First-principles data

When MgMnPt4Al2 (space group R-3m) is calculated with r2SCAN meta-GGA, the atomic volume is 14.7 Å³ per atom.

When Sr2CuMnO3S (space group P4/nmm) is calculated with HSE06 hybrid DFT, the effective density of states for holes at T = 300 K is 1.3e+20 cm⁻³.